Simulation summary

When HfO2(−111) (baddeleyite structure) with a TiAl(101) overlayer is calculated with r2SCAN+rVV10 (remark: this method failed a lab check: a work of adhesion's change between two substrates), the ideal work of separation is 1.54 J/m^2, the adhesion work (no more than twice the surface energy of the metal) is 1.54 J/m^2 and the Young contact angle θY is 104 deg. When an Ar(100) (Fm-3m)/AgCuS(010) (Cmcm) junction is calculated with r2SCAN+rVV10, the ideal work of separation is 0.17 J/m^2, the minimum atom–atom distance between film and substrate is 3.41 Å and the interfacial dipole shift is -0.30 eV. We ran r2SCAN on an a-SiO2/largely crystalline HfO2 stack with a dipole layer of 75% V/25% Mg oxide (remark: a learned potential made the glass) and found that its threshold voltage shift is -0.154 V, its thickness added by the inserted layer is 3.091 Å and its E_form per cation w.r.t. crystalline oxide is -0.192 eV. We ran r2SCAN+rVV10 with HSE06 band edges on a MgF2(100) (P42/mnm)/SnSe(100) (Pnma) heterostructure and found that its valence band offset ΔEv (positive if lower in SnSe) is -6.94 eV and its conduction band offset ΔEc (positive if lower in SnSe) is 1.71 eV. We ran r2SCAN+rVV10 with HSE06 band edges on the K(111) (Im-3m)/TlInS2(0001) (P63/mmc) interface (remark: this method failed a lab check: a barrier's change between two metals on one substrate) and found that its n-type barrier height is -0.35 eV and its p-type barrier height is 1.13 eV. When a Zn0.8125Cd0.1875Se0.3125Te0.6875/CdS0.4375Te0.5625 heterostructure on GaSb(001) is calculated with HSE06 + spin-orbit coupling, the conduction band offset ΔEc (positive if lower in Zn0.8125Cd0.1875Se0.3125Te0.6875) is -0.505 eV, the valence band offset ΔEv (positive if lower in CdS0.4375Te0.5625) is 0.151 eV, the calculated Eg(Zn0.8125Cd0.1875Se0.3125Te0.6875) is 1.571 eV and the calculated Eg(CdS0.4375Te0.5625) is 1.217 eV. When amorphous Ge0.7Hf0.3O1.71N0.19 on InP is calculated with dielectric-dependent PBE0 (remark: a learned potential made the glass; this method failed its lab check), the calculated energy gap of the insulator is 5.430 eV. When a Ru5Si3(010) (Pbam)/Sc2Se3(001) (Fddd) junction is calculated with r2SCAN+rVV10, the minimum atom–atom distance between film and substrate is 2.40 Å and the interfacial dipole shift is 0.04 eV. We ran r2SCAN+rVV10 with HSE06 band edges on P63mc CdSe(10-10) on R3m MoS2(0001) and found that its valence band offset ΔEv (positive if lower in MoS2) is -0.41 eV and its conduction band offset ΔEc (positive if lower in MoS2) is -0.37 eV. When LiCl(110) (rock salt structure) with a Sn(100) overlayer is calculated with r2SCAN+rVV10 with HSE06 band edges, the n-type barrier height is 4.06 eV. When Pmc21 ScAlN2(110) [wurtzite (10-10)] on F-43m BAs(110) is calculated with r2SCAN+rVV10, the ideal work of separation is 2.54 J/m^2, the minimum atom–atom distance between film and substrate is 1.54 Å and the interfacial dipole shift is -2.89 eV. We ran a dielectric-dependent hybrid + spin-orbit coupling on KNbO3/AgTaO3 on KNbO3(001) and found that its valence band offset ΔEv (positive if lower in AgTaO3) is -0.483 eV, its calculated Eg(KNbO3) is 2.889 eV and its calculated Eg(AgTaO3) is 3.225 eV.